Computed values

HfSi₂CGe₂ (space group P3m1) by GGA-PBE (remark: doubtful: it includes the strain energy of another functional's geometry) => heat of formation 0.17 eV per atom
B2 TiZn by PET-OMat-S (machine-learned potential) => average volume per atom 15.6 Å³/atom